Simulation summary

## the reaction CH3CH2CH2CH3* → CH3CH2CH2CH2* + H* on Co/Si-terminated CoSi2(110)
harmonic transition-state theory on r²SCAN+rVV10//rev-vdW-DF2 results
remark: the same calculation in rev-vdW-DF2 missed its lab check on barriers
log10(k_f/s⁻¹) at 200 °C: 2.1
log10(k_f/s⁻¹) at 300 °C: 3.8
log10(k_f/s⁻¹) at 400 °C: 5.0
log10 of the reverse rate constant in s⁻¹ at 300 °C, per site at unit coverages: 3.4
log10 of the fraction of gas-phase collisions with the surface that lead to reaction at 300 °C: -7.7

## NbF₅* dissociation into NbF₄* and F* on Si-terminated NbSi₂(10-12) with 7.8 preadsorbed Cl atoms per nm², 1.53 nm² cell
harmonic transition-state theory on RPBE//rev-vdW-DF2 results
remark: the surface itself rearranges; the layer rearranges into a lower form than its reference; the layer has a lower arrangement that the search missed; counts from the reactant's rearranged layer; may be too fast, as any rise to the separated fragments isn't counted; the reactant is unbound in this method, so this means little
log10(k_f/s⁻¹) at 200 °C: 0.7
log10(k_f/s⁻¹) at 300 °C: 2.6
log10(k_f/s⁻¹) at 400 °C: 3.9